[PET-OMat-S (machine-learned potential)] MgSrAu2Zn2 (P-3m1): lowest zone-center optical phonon frequency (negative if imaginary) = 48.93 cm-1